DFT results

compound; space group; theory; ρ_a(300 K) [micro-ohm cm]; c-axis resistivity at 300 K [micro-ohm cm]
Tb2Pd2In; P4/mbm; r²SCAN; 38; 31
hexagonal Zr₆RuSb₂; P6̄2m, no. 189; r²SCAN; 240; 64
rhombohedral Y₂NiRu₃; R3̄m, no. 166; r²SCAN; 27; 150
tetragonal PrCo₂B₂; I4/mmm, no. 139; r²SCAN; 21; 15